Computed values

H2O on Mo(321) in the presence of preadsorbed Cp (2.4 × 10¹⁴ cm⁻²), 1.67 nm² cell / optB88-vdW//rev-vdW-DF2 (remark: the same calculation in rev-vdW-DF2 missed its lab check on clean surfaces; the layer has a lower arrangement that the search missed; the clean surface's cell may differ in width) / change in adsorption energy relative to the clean surface (positive = weaker binding) 0.24 eV
CH3CHI adsorbate on Ru(0001) predosed with 1.3 dmbd per square nanometre, 1.59 nm² cell, dmbd: 2,3-dimethylbutadiene / r2SCAN+rVV10//rev-vdW-DF2 (remark: the same calculation in rev-vdW-DF2 missed its lab check on clean surfaces; the clean surface's cell may differ in width) / change in adsorption energy relative to the clean surface (positive = weaker binding) 0.17 eV